First-principles data

- tetragonal ZnRh2Np2 in P4/mbm: optPBE-vdW atomic volume 20.0 Å³/atom
- C2H8ClNOGe in P-1: rVV10 atomic volume 10.9 Å³/atom